With DFT (r2SCAN), we obtain for a Sn₄Sr(1 1 0) slab (space group No. 63) (18.3 Å film) an average nearest-neighbor distance of 3.102 Å, a film thickness measured between the outermost atomic centers of 16.53 Å and a minimum interatomic distance of 2.869 Å.

Calculations on a Ga₆RhSr₂(101̄0) slab (space group No. 164) (15.6 Å film) with DFT (PBEsol) yield an average nearest-neighbor distance of 2.686 Å, a film thickness measured between the outermost atomic centers of 14.17 Å and a minimum interatomic distance of 2.500 Å.

Calculations on a CrMo₄W₄(0 1 0) slab (space group No. 69) (18.7 Å film) with DFT (r2SCAN) yield an average nearest-neighbor distance of 2.613 Å, a film thickness measured between the outermost atomic centers of 17.02 Å and a minimum interatomic distance of 2.329 Å.

With hybrid DFT (HSE06), we obtain for an Al₄As₄InP(0 1 0) slab (space group No. 8) (6.1 Å film) an average nearest-neighbor distance of 2.420 Å, a film thickness measured between the outermost atomic centers of 4.724 Å and a minimum interatomic distance of 2.318 Å.

With DFT (r2SCAN), we obtain for an In₂Pt(1 0 1) slab (space group No. 140) (8.5 Å film) an average nearest-neighbor distance of 2.742 Å, a film thickness measured between the outermost atomic centers of 7.230 Å and a minimum interatomic distance of 2.702 Å.

With DFT (r2SCAN), we obtain for the (100) surface of RuB2 (space group Pmmn) (18.5 Å film) an average nearest-neighbor distance of 1.912 Å, a film thickness measured between the outermost atomic centers of 17.06 Å and a minimum interatomic distance of 1.708 Å.

With DFT (r2SCAN), we obtain for a CuTi₂W(1 1 0) slab (space group No. 123) (4.5 Å film) an average nearest-neighbor distance of 2.529 Å, a film thickness measured between the outermost atomic centers of 2.227 Å and a minimum interatomic distance of 2.520 Å.

Calculations on an As₂AuTi₆(101̄0) slab (space group No. 189) (6.1 Å film) with DFT (r2SCAN) yield an average nearest-neighbor distance of 2.635 Å, a film thickness measured between the outermost atomic centers of 4.347 Å and a minimum interatomic distance of 2.623 Å.